RPBE gives a (110)-oriented surface of CsCl-type TiCo a DFT (RPBE) adsorption energy for H* of -0.66 eV, an adsorption energy of OH calculated with the RPBE functional of -1.55 eV and a ΔE_H* − ΔE_OH* from RPBE of 0.88 eV.
r²SCAN, against HSE06's band edges predicts that a N atom occupying an O lattice site (N_{O}) in Sr4Ti3O10 (strontium titanium oxide) (I4/mmm, no. 139) has a defect emission peak energy of 0.63 eV and a classical barrier for nonradiative carrier capture of 0.08 eV.
r²SCAN+rVV10 predicts that DyBiSe3 (R3m) has an elongation ratio of the Wulff shape of 1 and a percentage of total facet area from the dominant form in the equilibrium morphology of 59 %.
r²SCAN+rVV10 predicts that Cu2BeGeSe4 (I-42m, no. 121) has a modulus of rigidity (G) of 35 GPa and an E-modulus of 90 GPa.
r²SCAN predicts that Sc24Zn12SiN12 (Amm2) (no spin) has a formation enthalpy of -1.2 eV/atom.
r²SCAN predicts that Mg4CdS5 (magnesium cadmium sulfide) (P3m1, no. 156) has an electronic part of the relative permittivity at the r²SCAN level of 4.05.
an optimally tuned hybrid with spin-orbit coupling gives Zn3MoN4 (Pmn21) a calculated E_gap of 3.3 eV.
r²SCAN predicts that the (010) surface of MgHg2Se3 (Imm2) has a surface energy σ of 0.2 J m-2.
r²SCAN predicts that a (201)-oriented surface of TmAgMo2O8 (thulium silver molybdenum oxide) (P4/nnc, no. 126) has a surface energy σ of 0.5 J m-2.
r²SCAN predicts that the (2-1-16) surface of Hf2Te3 (R-3) has a surface energy σ of 0.6 J m-2.
r²SCAN gives Na15Ge4 (sodium germanide) (I-43d, no. 220) a modulus of rigidity (G) of 9 GPa and an E-modulus of 22 GPa.
r²SCAN predicts that a (11-20)-oriented surface of HoSc2Fe9 intermetallic (R-3m, no. 166) has a surface energy σ of 2.0 J m-2.